[DFT (r2SCAN)] amorphous InGaZnO4 of low density (5.53 g/cm³), O atom (bonded to 1 In and 2 Ga; 2.72 Å from the defect) at interstitial H (charge -1; as H on metal; nearest metals Ga at 1.6 Å, Zn at 1.7 Å, Ga at 3.1 Å, Ga at 3.1 Å and Ga at 3.1 Å) (remark: such values missed their lab check; a learned potential made the glass; usually not the lowest form at this charge): C_Q(¹⁷O) = 5.72 MHz, quadrupolar asymmetry parameter η_Q = 0.26